Ta2NbMoCo8 [#156] (+0.8% uniaxial strain along [0001]) was studied in DFT (PBEsol), where its magnetization M equals 0.42 Bohr magnetons per atom.